| compound | symmetry | system | functional | remark | result |
|---|---|---|---|---|---|
| vapor-phase oxidative addition (OA) step RuH₂(PF₃)₃ + NH₃ → RuH₃(NH₂)(PF₃)₃ | - | - | ωB97X-D3(BJ) | a species has a lower, rearranged form; a species is a high-lying triplet, not what would really form | distance in the product between the formerly bonded N and H atoms 2.85 Å; MBO of the broken N–H bond in the product 0.00; r_Ru–N (new bond, product geometry) 2.84 Å; Ru-N Mayer BO (bond formed, product) 0.12; r_Ru–H (new bond, product geometry) 1.67 Å; Ru-H Mayer BO (bond formed, product) 0.77 |
| a CuInP2S6-type monolayer of AgLaP2S6 | - | relaxed from a polar start, dipole pointing down | DFT (PBEsol) | not checked against measurements | valence-band maximum (VBM) vs. vacuum above the slab -6.353 eV; E_CBM w.r.t. the vacuum above the top surface -4.018 eV |
| a-Ga-Zn-O (cation ratio Ga:Zn = 5:1) | - | Zn atom (bonded to 5 O at 1.89 to 2.44 Å), no defects, quench #3 | r2SCAN with semicore states | such values missed their lab check; a learned potential made the glass | ⁶⁷Zn NMR quadrupolar coupling parameter C_Q -29.6 MHz |
| bilayer of α-In2Se3-type Al2Se3 (fourfold side up) on α-In2Se3-type Al2Se3 (fourfold side down) with its upper layer shifted 1/6 of the cell's long diagonal from AbBcA AcBbA stacking | - | sites lettered from the bottom, anions in capitals, AbBcA BaCcB is at 1/3 | r2SCAN+rVV10 | not checked against measurements | ΔE vs. AbBcA BaCcB stacking 40.82 meV per unit cell; perpendicular distance between facing atomic planes of neighbouring layers 3.629 Å; potential step (top vacuum minus bottom vacuum) 5.5 mV |
| MgZnO₂ (space group 26, Pmc2₁) with an In concentration of 6.6×10²⁰ cm⁻³ on Mg sites (3.12% of them) | - | ordered alloy, periodic dopants in charge state q = 0, undoped lattice parameters from r2SCAN, w/o SOC | r2SCAN meta-GGA | not checked against measurements | EF relative to the CB edge (undoped host, rigid bands, equal number of added electrons) 0.752 eV; density of states at EF with the host bands unperturbed and EF shifted to give the same electron concentration 1.6e+21 per eV per cm³ |
| bilayer of a-HfO₂ on top of a-Al₂O₃ | - | O atom (bonded to 4 Hf at 2.02 to 2.19 Å; 1.9 Å from the defect's centre; 1.6 Å into the amorphous HfO2 from the interface) at an O vacancy (charge +2; 0.5 Å into the amorphous HfO2 from the interface) in a stack | r2SCAN ΔSCF on HSE06 geometries | atoms' shifts narrowly missed their lab check; one small model of the interface; includes a wider rearrangement of the stack; atoms move off their sites | O 1s chemical shift relative to the same atom in the absence of the defect 0.74 eV |
| α-cristobalite SiO₂(101) with a single-silanol surface concentration of 4.9 × 10¹⁴ cm⁻² | - | reaction O-B(OMe)2* + H2O → O-B(OH)(OMe)* + MeOH (co-reactant's ligand exchange; following O-H* + B(OMe)3 → O-B(OMe)2* + MeOH; the grafted B is bonded to one O of the surface), calculated in a cell of 1.63 square nanometers | transition-state theory on HSE06-D3(BJ)//r2SCAN+rVV10 with a ωB97M-V cluster correction | r2SCAN+rVV10 missed its lab check on barriers; a higher saddle may lie on the way; the products lie above the transition state | log10 of the first-order rate constant in s⁻¹ for barrier crossing from the adsorbed state at 300 °C 3.8; log10 of the first-order rate constant in s⁻¹ for barrier crossing from the adsorbed state at 400 °C 4.9 |
| zinc-blende BP | F-43m | interstitial Mn | HSE06 hybrid DFT | a lower state may be missing; less sure for a partly filled d or f shell; this method missed its lab check | charge-state transition level (+/0) referenced to the VBM 1.00 eV; charge-state transition level (+/0) under the CBM 0.96 eV; charge-state transition level (0/−) referenced to the VBM 1.72 eV; charge-state transition level (0/−) under the CBM 0.24 eV |